Calculated properties

When a Cl atom (bonded to Hf of the surface) of reacted SiCl4 (split into Cl3Si (on Hf and O) and Cl (on Hf)) on fluorinated monoclinic HfO2(001), with 7.6 bridging F per nm² (coverage 0.95 per nm²) is calculated with PBEsol ΔSCF on r²SCAN+rVV10 geometries (remark: not checked against measurements; one of several forms of this termination; the surface is metastable, as it has a lower form; other products may be lower), the core-level Cl 2p3/2 binding-energy shift (relative to Cl bonded to Si in gaseous SiCl4) is -3.00 eV.